Calculated properties

Q: What does HISS give for N$_{O}$ in c-indium oxide (net spin 1 μB at charge +2 and 0 μB at charge +1) (remark: one charge is never the lowest (negative U); the host also self-traps holes; such values missed their lab check)?
A: The vertical emission energy for radiative hole capture at charge state +1 is 0.72 eV.